We ran GLLB-SC on orthorhombic Mg3ZnS3Se in Pmm2, no. 25 (-1% biaxial strain in the (001) plane) and found that its hole mass (harmonic mean over directions) is 0.970 m_e.
When δ-AuSn in P63/mmc, no. 194 is calculated with PET-OMat-S (machine-learned potential) (remark: without LO-TO splitting), the highest zone-center phonon is 153 cm-1.
When trigonal YLuAl2O6 in P-3m1, no. 164 (-0.8% biaxial strain in the (10-10) plane) is calculated with DFT-PBE, the hole mass (harmonic mean over directions) is 1.235 m_e, the energy relative to the unstrained cell is 1.296 meV/atom and the mean in-plane stress, positive in tension is -2.253 GPa.
When monoclinic Sn2Re2S7Se in Pm, no. 6 is calculated with DFT-PBE (remark: doubtful: it includes the strain energy of another functional's geometry), the formation energy is -0.13 eV/atom.
When tetragonal SnWO5 in I4mm, no. 107 is calculated with MACE-MPA-0 (machine-learned potential) (remark: without LO-TO splitting), the highest zone-center phonon is 929 cm-1.
We ran MACE-MPA-0 (machine-learned potential) on monoclinic FeCoPt in C2/m, no. 12 (+3% biaxial strain in the (100) plane) and found that its volume is 13.7 Å³/atom.
We ran DFT-PBE on InAlAsSb in P3m1 (remark: without LO-TO splitting) and found that its highest zone-center phonon is 290 cm-1.
We ran WC on hexagonal indium monosulfide in P63mc, no. 186 and found that its mean Fermi velocity is 4.201 10⁵ m/s.
We ran DFT-PBE on 4H-strontium manganite (-4.5% biaxial strain in the (0001) plane) (remark: not the ground state) and found that its strain normal to the (0001) plane is 2.421 %.
When a freestanding sheet of SnGe3S2Se2 is calculated with DFT-HSE06 (remark: doubtful), the electron affinity is 3.22 eV.
When NaZnHBr2 in Pmmm is calculated with DFT-PBEsol, the volume is 19.4 Å³/atom.
When rhombohedral Ga4Al3N7 in R3m, no. 160 is calculated with PET-MAD-S 1.6 (machine-learned potential), the bulk modulus is 194 GPa.
We ran DFT-PBE on trigonal SnSi5C4Ge2 in P3m1, no. 156 (+2.4% uniaxial strain along [1-100], other dimensions held) and found that its mean distance to the nearest neighbour is 1.998 Å, its shortest distance from Sn to its first shell of neighbours is 2.150 Å and its longest distance from Sn to its first shell of neighbours is 2.156 Å.
We ran DFT-PBEsol on orthorhombic SrCaPCl in Pmmm, no. 47 (on the lattice of SrCaPBr) and found that its mean distance to the nearest neighbour is 2.928 Å and its mean distance from the Cl site to its 6 nearest neighbours is 3.020 Å.
When trigonal PbSi5C3Ge3 in P3m1, no. 156 is calculated with PET-OMat-S (machine-learned potential), the elastic constant C44 is 50.64 GPa.
We ran DFT (LDA) on monoclinic Ta2Nb3As5 in C2/m, no. 12 and found that its calculated band gap is 0.00 eV.